Simulation summary

Q: What does DFT-HSE06 give for RhPt2Zn3 (P4/mmm)?
A: The calculated bandgap is 0.0 eV.

Q: What does optPBE-vdW give for Cs₂KRbTe₆ (#8)?
A: The calculated bandgap is 0.6 eV.

Q: What does r2SCAN+rVV10 give for Sc₄IrCoNi₂ (112̄0) (#166) (slab thickness = 11.1 Å)?
A: The calculated bandgap is 0.0 eV.

Task: estimate the HISS result for the (010) surface of Ca2PdCuAl4 (Amm2) (4.2 Å film).
Answer: calculated bandgap 0.0 eV